Calculated properties

TmH3(0001) slab [P6_3/mmc, no. 194], 12.8-Å-thick slab
functional: GGA-PBEsol
net magnetic moment μ: 0.4 μ_B/atom

Ti3MoNi2 [P4/mmm], neutral Ti vacancy (next to 8 Ni and 6 Ti), 24-atom cell, from the pure elements
functional: LDA
remark: doubtful: it includes the strain energy of another functional's geometry
E_form: 2.8 eV